First-principles data

GGA-PBEsol run on strontium tin zirconium oxide (Sr2SnZrO6) (space group I4/m), keeping the Sr2SnTiO6 lattice finished: ⟨dNN⟩ = 2.111 angstrom, ⟨d⟩ from the Zr site to its 6 NNs = 2.032 angstrom
GGA-PBEsol run on YNbO4 (yttrium niobate) (space group P-4m2) finished: mh* (harmonic average over directions) = 1.366 mₑ
PET-OMat-S (machine-learned potential) run on lanthanum bismuth titanium oxide (LaBiTi2O6) (space group P4/mmm) finished: softest optical mode frequency at q = 0 (negative if unstable) = 44.99 1/cm
GGA-PBE run on In5Sb3As2 (space group I-4m2), under biaxial strain of -2.25% in the (001) plane, other dimensions fixed finished: average in-plane stress (tensile positive) = -2.295 GPa
GGA-PBEsol run on calcium strontium tin oxide (CaSrSn2O6) (space group P4/mmm), under 8 GPa finished: softest optical mode frequency at q = 0 (negative if unstable) = -219.3 1/cm
LAK run on Au-Cu-Sn compound AuCuSn2 (space group Pmma) (remark: doubtful: it includes the strain energy of another functional's geometry) finished: E_f = 0.13 eV/atom
GLLB-SC run on barium zirconium titanium oxide (Ba2ZrTiO6) (space group Pmm2), -2.25% biaxial strain parallel to (001) (remark: doubtful) finished: mh* (harmonic average over directions) = 1.795 mₑ
GGA-PBEsol run on Sb3AgSn (space group Cm), keeping the In3AgSn lattice finished: ⟨dNN⟩ = 3.002 angstrom, ⟨d⟩ from the Sb site to its 12 NNs = 3.292 angstrom
GGA-PBEsol run on Al3Ga3NAs5 (space group Pm), uniaxial strain ε = -1.2% along [001] finished: a-axis lattice constant = 5.424 angstrom, unit-cell parameter b = 3.849 angstrom, unit-cell parameter c = 11.59 angstrom, crystallographic density Dx = 4.659 g/cm³, ⟨dNN⟩ = 2.267 angstrom, minimum distance from Al to its nearest neighbors = 1.920 angstrom
r²SCAN run on Ba2FeAl2O6 (space group C2/m) finished: net magnetization = 0.00 Bohr magnetons per atom
PBE+D3(BJ) run on indium aluminum antimonide (InAlSb2) (space group P-4m2), uniaxial strain ε = -1% along [100] finished: mh* (harmonic average over directions) = 0.083 mₑ, strain energy = 0.610 meV/atom, axial stress under uniaxial loading (tensile positive) = -0.681 GPa
GGA-PBEsol run on B2 MgLa (space group Pm-3m) finished: density of states within about 0.2 eV of the Fermi energy = 0.982 states/eV per atom, ⟨vF⟩ = 3.739 10⁵ m/s
PBE0 run on Mg3ZnO4 (space group P3m1), -1.5% biaxial strain in the (11-20) plane finished: computed smallest direct gap = 4.673 eV
SevenNet-0 (machine-learned potential) run on hafnium molybdenum nitride (HfMoN2) (space group P-6m2) finished: softest optical mode frequency at q = 0 (negative if unstable) = 72.69 1/cm
GGA-PBEsol run on InAlN2 (space group P3m1), +1.5% uniaxial strain along [0001] finished: a-axis lattice constant = 3.302 angstrom, unit-cell parameter c = 11.01 angstrom, crystallographic density Dx = 5.425 g/cm³, ⟨dNN⟩ = 1.980 angstrom, minimum distance from Al to its nearest neighbors = 1.881 angstrom, distance from aluminum to the furthest atom in its first coordination sphere = 1.989 angstrom
r²SCAN run on cesium indium bismuth chloride (Cs2InBiCl6) (space group P4/mmm), strained +3% in shear between [110] and [001] (remark: doubtful) finished: density of states within about 0.2 eV of the Fermi energy = 0.164 states/eV per atom
PBEsol+D3(BJ) run on Zn7S4Se3 (space group R3m) finished: conduction-band effective mass = 0.15 mₑ
LDA run on Ni2Ge (dinickel germanide) (space group P63/mmc) finished: average volume per atom = 11.0 Å³/atom
GGA-PBE run on Sc3AlN4 (space group Pm), +3% uniaxial strain along [100] finished: distance from scandium to the furthest atom in its first coordination sphere = 2.469 angstrom, average Poisson strain = -0.830 %
PBE+D3(BJ) run on MgH4ZnO4 (space group P2/m), +2.4% biaxial strain parallel to (100) finished: computed energy gap = 2.97 eV
WC run on molybdenum zirconium titanium silicide (MoZrTi2Si4) (space group Pmmm) finished: average volume per atom = 15.2 Å³/atom
PBE0 run on SiGe (space group P3m1) finished: computed energy gap = 1.69 eV [measured: Si0.5Ge0.5 (alloy, amorphous): optical gap 1.45 eV (film, hydrogenated a-Si,Ge:H, about 50 at.% Ge, glow discharge, Tauc plot)]
GGA-PBE run on InAlO3 (space group Pm-3m) finished: density of states within about 0.2 eV of the Fermi energy = 0.268 states/eV per atom, isotropic shear modulus μ (Hill approximation) = 80.76 GPa, polycrystalline Young's modulus (Hill) = 210.3 GPa, elastic constant C11 = 262.1 GPa, elastic constant C12 = 135.0 GPa, elastic constant C44 = 94.76 GPa
GGA-PBEsol run on VSSe, sheet, on the lattice of MoSSe finished: net magnetization = 0.28 Bohr magnetons per atom